We ran r2SCAN+U shifted to the HSE06 gap on Tl2U3SbO12 (C2/m) and found that its onset of direct absorption at 1 per μm is 4.22 eV, its calculated onset above band gap is 1.31 eV, its onset of direct absorption at 10 per μm is 4.42 eV, its direct absorption at 589 nm is 0.00 per μm and its efficiency of an ideal solar cell 0.5 μm thick by direct absorption is 0.8 %.